Computed values

HSE06 on r²SCAN geometries predicts that Mg_Ga at the Ga core of the vacancy-type Frank partial dislocation in GaAs (F-43m) (Burgers vector 1/3⟨111⟩, line along ⟨110⟩, fault plane (111), lowest core structure found, one defect per 16.0 Å of line) (remark: the same calculation in r2SCAN missed its lab check in Si; includes the potential of a charged line, which depends on the cell) has a binding energy to the dislocation (positive if they attract, Fermi level 0.1 eV above the valence band) of 1.09 eV and a binding energy to the dislocation (positive if they attract, Fermi level 1.22 eV above the valence band) of 0.68 eV.